formula; space group; functional; formation energy [eV/atom]
Au₂InAsSe₄; I4̄; PBEsol; 0.0